Computed values

Formula, Space group, Functional, CIELAB lightness L*, Color coordinate a*, b*, Chroma (C*_ab)
LaRu4Ge6, I-42m, DFT-r2SCAN, 75, -3, -2, 3
BaLa2Ta2N6, I4/mmm, DFT-r2SCAN, 60, -3, -1, 3
Sc3TiCo4, P4/mmm, DFT-r2SCAN, 76, -2, -3, 3
Zr3Rh2Si3, Cmcm, DFT-r2SCAN, 74, 1, 0.00, 1
Mg4RhPtSn2, P-6m2, DFT-r2SCAN, 76, 1, 3, 4
CaLa2Au6, P6/mmm, DFT-r2SCAN, 76, 0.00, 13, 13
ScHf3Ir12, P4/mmm, DFT-r2SCAN, 78, 1, 8, 8
Mg4In, I4/m, DFT-r2SCAN, 95, 0.00, 0.00, 0.00
Ca2Pt3CuAs4, P-4m2, DFT-r2SCAN, 71, 10, 12, 15
Hf6RuBi2, P-62m, DFT-r2SCAN, 77, 0.00, 2, 2
Hf2Co2Al, Immm, DFT-r2SCAN, 79, 2, 3, 4
CuP2, Pna21, DFT-r2SCAN, 63, 11, 9, 14
RhPd3, Pm-3m, DFT-r2SCAN, 88, 1, 2, 2
Ca2MgCu3, R-3m, DFT-r2SCAN, 90, -3, 22, 22
BaNi2Rh, R-3m, DFT-r2SCAN, 80, 0.00, 2, 3
Sr3Ag4Ge4, Immm, DFT-r2SCAN, 70, 0.00, 2, 2
Zr3In, Pm-3m, DFT-r2SCAN, 80, -2, 2, 3
Sr2PdZnN, P21/m, DFT-r2SCAN, 67, -4, 0.00, 4
LaRhSi2, Pnma, DFT-r2SCAN, 74, 0.00, 2, 2
FePt2Zn, I4/mmm, DFT-r2SCAN, 79, -1, 2, 2
Ca3ScSe4, P4/mmm, DFT-r2SCAN, 42, -3, -13, 13
SrPdAu2, R-3m, DFT-r2SCAN, 78, 1, 1, 2
MgCu2Ga, P63/mmc, DFT-r2SCAN, 85, -8, 8, 12
WAl5, R-3c, DFT-r2SCAN, 78, 2, 1, 3